{"compound": "monoclinic SiCO4", "space_group": "P2, #3", "method": "PBEsol+D3(BJ)", "remark": "doubtful: it includes the strain energy of another functional's geometry", "formation energy [eV per atom]": -1.9}
{"compound": "tetragonal Tl2ClI", "space_group": "P4/mmm, #123", "method": "DFT-PBE", "formation energy [eV per atom]": -0.9}